crystal & case & method & remark & net spin moment of the cell at charge 0 [Bohr magnetons] & shortest Si-Si distance across the vacancy in charge state 0 [angstrom] \\
\hline
a C vacancy near the interface of SiO2 on the polar faces of 4H-SiC (model 3) & 6.4 Å into the 4H-SiC from interface 1, the Si face, (0001), of 4H-SiC against SiO2, at a site bonded to 4 Si & HSE06 & one site in one model & 0.00 & 2.67 \\